Simulation summary

| Crystal | Space group | Functional | Result |
|---|---|---|---|
| tetragonal CoNi₂Rh | #119 | r2SCAN meta-GGA | field gradient Vzz (Co) 2.39 ×10²¹ V/m²; field gradient's asymmetry (Co) 0.00; quadrupole coupling size (Co) 24.3 MHz; highest NQR line (Co) 5.20 MHz; field gradient Vzz (Rh) 0.60 ×10²¹ V/m²; field gradient's asymmetry (Rh) 0.00 |
| orthorhombic TlAg₅Te₄ | #71 | r2SCAN+rVV10 | field gradient Vzz (Tl) -2.02 ×10²¹ V/m²; field gradient's asymmetry (Tl) 0.68 |